First-principles data

wurtzite aluminium nitride, N-site Si, overall spin moment 3 μB when the defect charge is +2, 2 μB when it is +1
functional: HSE06
remark: the spin is unsure; such values missed their lab check
emission FWHM at 0 K for electron capture in charge state +2: 0.52 eV
emission FWHM at 0 K for hole capture in charge state +1: 0.49 eV

alpha-quartz silicon(IV) oxide (space group No. 154), defect pair of Si-site As and an O vacancy, net spin moment: 1 μB for charge +2, 0 μB for charge +1, metastable defect configuration for charge +1
functional: DD-r²SCAN
remark: it has rearranged away from the named sites; an unsure charge correction; such values missed their lab check
emission FWHM at 0 K for electron capture in charge state +2: 0.69 eV
emission FWHM at 0 K for hole capture in charge state +1: 0.62 eV

monoclinic HfO2 (space group P21/c), P on O's site, on the O site with 3 Hf neighbours at a mean 2.08 Å, net spin 1 μB at charge +2 and 0 μB at charge +1, in a metastable form at charge +1
functional: r2SCAN
remark: it has rearranged away from the named sites; one charge is never the lowest (negative U); such values missed their lab check
emission FWHM at 0 K for electron capture in charge state +2: 0.49 eV

m-zirconium(IV) oxide, Zr-site W, overall spin moment 1 μB when the defect charge is +1, 2 μB when it is 0
functional: HISS
remark: such values missed their lab check
emission FWHM at 0 K for electron capture in charge state +1: 0.61 eV

beta-trisilicon tetranitride (space group No. 176), interstitial Si, overall spin moment 1 μB when the defect charge is +1, 0 μB when it is 0
functional: r2SCAN
remark: the spin is unsure; such values missed their lab check
emission FWHM at 0 K for electron capture in charge state +1: 0.41 eV
emission FWHM at 0 K for hole capture in charge state 0: 0.50 eV

alpha-aluminum(III) oxide (space group No. 167), Al-site Os, overall spin moment 2 μB when the defect charge is +1, 1 μB when it is 0
functional: DD-r²SCAN
remark: such values missed their lab check
emission FWHM at 0 K for electron capture in charge state +1: 0.74 eV
emission FWHM at 0 K for hole capture in charge state 0: 0.72 eV

diamond cubic elemental silicon, defect pair of the vacancy and an O interstitial, overall spin moment 0 μB when the defect charge is 0, 1 μB when it is -1
functional: DD-r²SCAN
remark: such values missed their lab check
emission FWHM at 0 K for electron capture in charge state 0: 0.12 eV
emission FWHM at 0 K for hole capture in charge state -1: 0.10 eV

bixbyite diindium trioxide, In-site Bi, at the In site with 6 O neighbors (average distance 2.19 Å), spin moment 1 μB in the +1 charge state and 0 μB in the 0 charge state
functional: HISS
remark: the host also self-traps holes; such values missed their lab check
emission FWHM at 0 K for hole capture in charge state 0: 0.51 eV

C-type yttrium sesquioxide, O vacancy, overall spin moment 1 μB when the defect charge is +1, 0 μB when it is 0
functional: HISS
remark: such values missed their lab check
emission FWHM at 0 K for electron capture in charge state +1: 0.47 eV

zinc-blende GaAs (space group F-43m), Mn on Ga's site, net spin 4 μB at charge 0 and 5 μB at charge -1
functional: DD-r²SCAN
remark: depends on the cell's size; such values missed their lab check
emission FWHM at 0 K for electron capture in charge state 0: 0.08 eV
emission FWHM at 0 K for hole capture in charge state -1: 0.07 eV

4H-carborundum, C vacancy, at the k site of C, total magnetic moment 0 μ_B for q = 0 and 1 μ_B for q = -1
functional: DD-r²SCAN
remark: a lower electronic state was found; one charge is never the lowest (negative U); such values missed their lab check
emission FWHM at 0 K for hole capture in charge state -1: 0.40 eV

diamond-cubic germanium, substitutional Fe, overall spin moment 5 μB when the defect charge is -1, 4 μB when it is -2
functional: HSE06
remark: such values missed their lab check
emission FWHM at 0 K for electron capture in charge state -1: 0.06 eV
emission FWHM at 0 K for hole capture in charge state -2: 0.06 eV